Computed values

[r2SCAN with hybrid band edges] Ti0.9Nb0.1O2.05/gallium nitride gate stack (remark: a learned potential made the glass; this method failed a lab check: barrier for electrons): conduction band discontinuity (insulator minus the semiconductor) = 0.786 eV
[r2SCAN with HSE06 band edges] PtSn4 on InGaAs2(001) (remark: this method failed its lab check): electron injection barrier = 0.07 eV, hole injection barrier = 0.45 eV
[r2SCAN+rVV10 with HSE06 band edges] orthorhombic Ca2Ga2O5(010) covered by orthorhombic dimolybdenum carbide (010) (remark: this method failed a lab check: a barrier's change between two metals on one substrate): electron injection barrier = 0.92 eV, hole injection barrier = 3.08 eV
[r2SCAN+rVV10 with HSE06 band edges] cubic silver hexafluoroantimonate (100) covered by tetragonal niobium arsenide (001) (remark: this method failed a lab check: a barrier's change between two metals on one substrate): electron injection barrier = 0.16 eV
[r2SCAN with HSE06 band edges] gallium/F-terminated diamond(001) Schottky contact (remark: this method failed its lab check): electron injection barrier = 1.24 eV
[r2SCAN+rVV10 with HSE06 band edges] thallium(0001) bonded to silicon nitride (10−10) (α-silicon nitride structure): electron injection barrier = 4.10 eV
[r2SCAN with hybrid band edges] Ti0.9Y0.1O1.95/gallium nitride gate stack (remark: a learned potential made the glass; this method failed a lab check: barrier for electrons): conduction band discontinuity (insulator minus the semiconductor) = 0.748 eV
[r2SCAN+rVV10 with HSE06 band edges] silver(111) bonded to lithium aluminate (100) (γ-LiAlO2 structure): electron injection barrier = 3.16 eV
[r2SCAN+rVV10 with HSE06 band edges] monolayer BiOI on PtTe2 (remark: this method failed a lab check: a barrier's change between two contacts, against spectra): electron injection barrier = -0.328 eV
[r2SCAN+rVV10 with HSE06 band edges] I4/mmm TiH2(101) on P4/nmm BiOF(001) (remark: this method failed a lab check: a barrier's change between two metals on one substrate): electron injection barrier = -0.04 eV
[r2SCAN+rVV10 with HSE06 band edges] orthorhombic tin monosulfide (100) covered by tetragonal Ti5Te4(110) (remark: this method failed a lab check: a barrier's change between two metals on one substrate): electron injection barrier = 0.07 eV
[r2SCAN+rVV10 with HSE06 band edges] 1L bismuth selenide in contact with tungsten(110) (remark: the sheet didn't stay whole; this method failed a lab check: a barrier's change between two contacts, against spectra): electron injection barrier = -0.528 eV
[r2SCAN+rVV10 with HSE06 band edges] monolayer Bi2Te3 on AuIn2(111) (remark: this method failed a lab check: a barrier's change between two contacts, against spectra): electron injection barrier = -0.865 eV, hole injection barrier = 1.303 eV
[r2SCAN+rVV10 with HSE06 band edges] cubic lead sulfide (100) covered by cubic V3Sb(100) (remark: this method failed a lab check: a barrier's change between two metals on one substrate): electron injection barrier = -0.02 eV
[r2SCAN+rVV10 with HSE06 band edges] Co(0001) on LiTaO3(11−20) (lithium niobate structure): electron injection barrier = 1.50 eV
[r2SCAN with HSE06 band edges] Er3Si5 on AlGaN2(000-1) (remark: this method failed its lab check; 4f levels left out): electron injection barrier = 1.11 eV
[r2SCAN+rVV10 with HSE06 band edges] I4/mcm Mo5Si3(100) on Fd-3m ZnAl2S4(100) (remark: this method failed a lab check: a barrier's change between two metals on one substrate): electron injection barrier = 1.14 eV, hole injection barrier = 2.27 eV
[r2SCAN with HSE06 band edges] Nb3Ga2/InGaAs2(001) Schottky contact (remark: this method failed its lab check): electron injection barrier = -0.01 eV, hole injection barrier = 0.53 eV
[r2SCAN+rVV10 with HSE06 band edges] P63/mmc CuS(0001) on P21/c BaO2H2(001) (remark: this method failed a lab check: a barrier's change between two metals on one substrate): electron injection barrier = 5.30 eV, hole injection barrier = 1.18 eV
[r2SCAN with HSE06 band edges] VRh3/InGaAs2(001) Schottky contact (remark: this method failed its lab check): electron injection barrier = 0.18 eV, hole injection barrier = 0.34 eV
[r2SCAN with HSE06 band edges] ErS on Ga2AsSb(001) (remark: this method failed its lab check; 4f levels left out): electron injection barrier = -0.24 eV
[r2SCAN with HSE06 band edges] molybdenum mononitride/β-Ga2O3(-201) Schottky contact (remark: this method failed its lab check): electron injection barrier = 0.11 eV, hole injection barrier = 4.08 eV
[r2SCAN+rVV10 with HSE06 band edges] tetragonal lead chlorofluoride (001) covered by bcc tungsten(100) (remark: this method failed a lab check: a barrier's change between two metals on one substrate): electron injection barrier = 1.22 eV
[r2SCAN+rVV10 with HSE06 band edges] tetragonal PZT 50/50 (100) [perovskite (110)] covered by cubic FeCo(110) (remark: this method failed a lab check: a barrier's change between two metals on one substrate): electron injection barrier = 0.60 eV, hole injection barrier = 2.52 eV